Calculated properties

Q: What does r2SCAN+rVV10 give for the band of the symmetric Al-C stretch of CH3 bonded to Al (mixed with the rock of CH3 bonded to Al; the higher in wavenumber of 2 such; one mode per cell) at the reacting site after the step O-SiMe3* + Al2Me6 → O-Al2Me5* + SiMe4 (earlier: SiMe3(NMe2) binds at O-H and loses NMe2 as HNMe2) on (101)-oriented alpha-cristobalite SiO$_2$ with 4.9 Q3 Si-OH surface sites per nm² (1.6 nm² cell) (remark: such values missed their lab check in r2SCAN+rVV10; the product may have lower forms)?
A: The harmonic frequency ω is 592 cm^-1.